DFT results

We ran HSE06 on r2SCAN geometries on an O atom (bonded to 2 In, 1 Ga and 1 Zn at 1.93 to 2.24 Å) in amorphous phase of In-Ga-Zn-O with 2:1:1 cation stoichiometry (pristine structure from quench run 3) (remark: such values missed their lab check; a learned potential made the glass) and found that its electric quadrupole coupling constant C_Q of the O-17 nucleus is -1.17 MHz.

When the antipolar Pbca phase of HfO<sub>2</sub> with Er substituted on 12.5% of the cation sites and 3.12% of the O sites vacant for charge compensation (no applied stress, one SQS realization with cell contents Hf<sub>28</sub>Er<sub>4</sub>O<sub>62</sub>) is calculated with r2SCAN+rVV10, the cell volume normalized per cation site is 33.69 Å³.

When an O atom (neighbours Ga at 1.87 Å (which has 3 O), Zn at 2.07 Å (5 O), In at 2.12 Å (6 O), In at 2.31 Å (6 O); 3.12 Å from the defect) at an O vacancy (charge +1; the missing O was bonded to 1 In, 1 Ga and 1 Zn; nearest metals Ga at 1.9 Å, Zn at 2.3 Å, In at 2.6 Å, Zn at 3.0 Å and In at 3.5 Å) in amorphous In-Ga-Zn oxide (In:Ga:Zn = 4:2:3) is calculated with HSE06 on r2SCAN geometries (remark: not checked against measurements; a learned potential made the glass; it may ionize in a larger cell; this form is never the stable one in HSE06), the oxygen-17 isotropic hyperfine coupling (HFC) is -45.4 MHz, the ¹⁷O hyperfine tensor eigenvalue closest to zero is -35.5 MHz, the principal value of A(¹⁷O) with the second-largest magnitude is -36.1 MHz and the principal value of A(¹⁷O) with the largest magnitude is -64.6 MHz.

We ran r2SCAN on HSE06 geometries on a tin monovacancy (V<sub>Sn</sub>) in rutile SnO<sub>2</sub> in No. 136 (charge -3, spin 1/2, about C1 symmetry, nucleus: Sn with 6 O at 2.04 to 2.08 Å, 3.97 Å from the atom with the most spin) and found that its Voronoi atomic spin population ρ is -0.001 electrons.

We ran r2SCAN+rVV10 on AlN in the NaCl (B1) structure containing 4.17% lutetium on the metal sites (no applied stress, one SQS realization with cell contents Al<sub>46</sub>Lu<sub>2</sub>N<sub>48</sub>) and found that its ECN of Al is 5.9, its mean bond distance of Al to its bonded neighbours is 2.029 Å, its ECN of Lu is 6.0, its mean bond distance of Lu to its bonded neighbours is 2.172 Å, its ECN of N is 5.9 and its mean bond distance of N to its bonded neighbours is 2.033 Å.

We ran r2SCAN-D4//ωB97X-D3(BJ) on the gas-phase dissociative electron attachment e⁻ + NMe → N + CH3⁻ (remark: not checked against measurements) and found that its thermochemical threshold E<sub>th</sub>(0 K) is 3.27 eV.

We ran rev-vdW-DF2//r2SCAN+rVV10 on the reaction Hf(NMe2)4 → C8H23HfN4* + H* (by C-H scission; Hf(NMe2)4 = tetrakis(dimethylamido)hafnium) at a full inhibitor layer of iodoethane (bound by EtI → C2H5* + I*; 2.7 per nm²), less one molecule per cell, on bare Cu(111) slab (1.48 nm² of surface per supercell) (remark: not checked against measurements) and found that its reaction energy from the separated reactants to the adsorbed products is -0.27 eV.

When the reaction GaF<sub>3</sub>(g) + SiH<sub>4</sub>(g) → Ga(SiH<sub>3</sub>)F<sub>2</sub>(g) + HF(g) is calculated with ωB97X-D3(BJ), the entropy change of the reaction at 298 K and 1 bar is 27.4 J/(mol K) and the ΣZPE(products) − ΣZPE(reactants) is 2.2 kJ/mol.

We ran PBEsol ΔSCF on HSE06 geometries on an In atom (bonded to 5 O at 2.05 to 2.26 Å; 2.8 Å from the defect's centre; 2.4 Å into the amorphous In2O3 from the interface) at an O vacancy with added NH (charge +4; 1.3 Å into the amorphous In2O3 from the interface) in a stack of a-HfO<sub>2</sub> on a-In<sub>2</sub>O<sub>3</sub> (remark: atoms' shifts narrowly missed their lab check; one small model of the interface; includes a wider rearrangement of the stack; atoms move off their sites; the passivant doesn't stay bonded at the defect) and found that its In 3d binding energy shift with respect to the same atom without the defect is 0.58 eV, its In 3d initial-state shift referenced to the same atom without the defect is 0.70 eV and its final-state component of the In 3d CLS vs. the same atom in the defect-free cell is -0.12 eV.

We ran LAK on r2SCAN geometries on a Zn atom (bonded to 4 O at 1.85 to 2.05 Å) in amorphous In-Ga-Zn oxide (In:Ga:Zn = 2:1:2) (defect-free, quenched sample 2) (remark: such values missed their lab check; a learned potential made the glass) and found that its QCC C_Q for Zn-67 is -24.7 MHz.

When an O atom (bonded to 2 Ga and 1 Zn; 3.84 Å from the defect) at an O vacancy holding one H (charge +1; as H on metal; the missing O was bonded to 1 In, 1 Ga and 1 Zn; nearest metals Zn at 1.8 Å, Ga at 2.2 Å, In at 2.2 Å, Ga at 3.2 Å and Zn at 3.7 Å) in a-InGaZnO<sub>4</sub> (low density, 4.75 g/cc) is calculated with r²SCAN (remark: such values missed their lab check; a learned potential made the glass), the electric quadrupole coupling constant C_Q of the O-17 nucleus is 5.21 MHz and the quadrupole asymmetry parameter η is 0.26.

When the aqueous-phase reaction between Si(OH)<sub>3</sub>(NH<sub>2</sub>) and H<sub>3</sub>PO<sub>4</sub> giving Si(OH)<sub>3</sub>(OP(O)(OH)<sub>2</sub>) and NH<sub>3</sub> (in pure water, 1 M undissociated molecules, continuum solvation only) is calculated with r2SCAN-D4/SMD//B3LYP-D4 (remark: checked against only a few measurements), the free energy of reaction ΔG<sub>r</sub> (T = 25 °C) is -38.9 kJ/mol.

When Y-doped wurtzite Ga<sub>0.75</sub>Sc<sub>0.25</sub>N with Y on 2.08% of cation sites (no applied stress, one SQS realization with cell contents Ga<sub>35</sub>Sc<sub>12</sub>YN<sub>48</sub>) is calculated with HSE (remark: not checked against measurements), the longitudinal bulk acoustic wave velocity along the c axis, open circuit is 7.30 km s⁻¹.

When an O atom (bonded to C and Al; accepting 2 H bonds from N) of intact adsorbed AlMe2(OiPr) on a-Si<sub>3</sub>N<sub>4</sub> surface at coverages of 4.3 nm⁻² for NH<sub>2</sub> and 4.3 nm⁻² for NH (0.86 nm⁻² coverage) is calculated with r2SCAN+rVV10 (remark: one small patch, and a learned potential made the glass; the surface is metastable, as it has a lower form), the bonded O–C distance is 1.42 Å, the bonded O–Al distance is 1.77 Å, the minimum H···A hydrogen-bond distance with this atom as acceptor A and N as donor is 2.04 Å and the height above the topmost non-hydrogen atom of the adsorbate-free surface is 0.6 Å.

We ran r2SCAN + Landauer transport on N at the (10-11)[1-210] symmetric tilt grain boundary in hcp Ru (interstitial, 1.52 solute atoms per nm²) (remark: this method missed its lab check on pure metals' clean boundaries) and found that its additional specific resistance due to the solute is 0.134 fΩ m², its specific resistance is 0.418 fΩ m², its mean electron reflection probability is 40.4 % and its G/A (Landauer) is 0.9678 ×10¹⁵ S/m².

When Cp adsorbed on Si-terminated TaSi2(10-12) is calculated with rev-vdW-DF2, the net atoms-in-molecules (AIM) charge of the adsorbate is -0.66 e, the change in work function due to adsorption of one adsorbate per 1.53 nm² is -0.46 eV and the ω<sub>max</sub> of the adsorbate (harmonic) is 3132 cm-1.

We ran r²SCAN on an O atom (bonded to 4 In at 2.10 to 2.53 Å) in In<sub>2</sub>O<sub>3</sub> in the amorphous state (pristine structure from quench run 1) (remark: such values missed their lab check; a learned potential made the glass) and found that its electric quadrupole coupling constant C_Q of the O-17 nucleus is 4.76 MHz and its quadrupole asymmetry parameter η is 0.57.

When a Zn atom (bonded to 4 O; 3.37 Å from the defect) at interstitial H (charge +1; as a hydroxyl; nearest metals Zn at 2.3 Å, Zn at 2.4 Å, Zn at 2.4 Å, Zn at 2.6 Å and Zn at 2.7 Å) in amorphous phase of In-Ga-Zn-O with 1:1:4 cation stoichiometry is calculated with r²SCAN (remark: such values missed their lab check; a learned potential made the glass; includes a lasting rearrangement of the glass), the QCC C_Q for Zn-67 is 42.5 MHz and the quadrupole asymmetry parameter η is 0.26.

We ran LC-ωPBE-D3(BJ)/SMD//B3LYP-D4 with no outer waters on the aqueous conversion of [Fe(NH2OH)(H2O)5]²⁺ (octahedral, quintet, ligand bound by 1 O on N, protonated at amine N) to [Fe(NH2OH)(H2O)5]²⁺ (octahedral, quintet, ligand bound by 1 O on NH, protonated at coordinated O on N) (ligand, in any protonation state: hydroxylamine) (remark: not checked against measurements) and found that its ΔG°(25 °C) is 21.1 kJ/mol.

We ran r²SCAN on the oxygen-oxygen pair (O<sub>C</sub>–O<sub>C</sub>) in cubic diamond (C) (ground-state structure at each charge state q) and found that its lowest principal value of the defect elastic dipole, q = +2, Fermi energy at the valence-band maximum (expansion positive) is -0.9 eV, its intermediate principal value of the elastic dipole tensor (positive = expansive) for charge state +2, Fermi level at the VBM is -0.9 eV and its highest elastic dipole principal value for the defect with charge +2, Fermi level at the top of the valence band (expansion positive) is 27.3 eV.

When the gas-phase dissociative electron attachment e⁻ + WF4(NH2) → WF3(NH2) + F⁻ is calculated with B2GP-PLYP-D3(BJ)//ωB97X-D3(BJ) (remark: not checked against measurements), the thermochemical threshold E<sub>th</sub>(0 K) is 1.94 eV.

When a polycrystalline fluorite NiSi2 interconnect line with a 2 nm nonconducting liner (2:1 depth:width trench, 295 K, diffuse surface scattering, grain length = wire width) is calculated with LAK + a Boltzmann-Landauer line model (remark: not checked against measurements; some of the line model's inputs missed their lab checks; the grain boundaries' resistance may not be converged), the R<sub>line</sub> per unit length at trench CD = 10 nm is 9570 Ω/μm, the R<sub>line</sub> per unit length at trench CD = 15 nm is 2040 Ω/μm, the R<sub>line</sub> per unit length at trench CD = 20 nm is 781 Ω/μm and the R<sub>line</sub> per unit length at trench CD = 50 nm is 55.9 Ω/μm.

When the reaction O-[C3H9Si]* + MoCl5 → O-MoCl4* + [C3H9Si]Cl at a full inhibitor layer of (dimethylamino)trimethylsilane (bound by SiMe3(NMe2) + H* → SiC3H9* + C2H7N; 2.5 per nm²), less one molecule per cell, on amorphous Si<sub>2</sub>N<sub>2</sub>O surface terminated with 1.7 NH<sub>2</sub>, 3.4 OH and 3.4 NH groups per nm² (1.18 nm² of surface per supercell) is calculated with HSE06-D3(BJ)//r2SCAN+rVV10 (remark: not checked against measurements; its edge-sharing tetrahedra may be unusually reactive; its electronic state is in doubt; one patch of a glass that a learned potential made; the slab has a lower form), the E<sub>TS</sub> − E<sub>IS</sub>, with the adsorbed state as initial state (IS) is 2.16 eV.

When wurtzite GaN with In on 16.7% of the cation sites (stress-free, one quasi-random Ga40In8N48 cell) is calculated with DFT-LDA (remark: not checked against measurements), the ε<sub>11</sub>^S (static, ⊥ c) is 10.32 and the static k value along c at fixed strain is 11.40.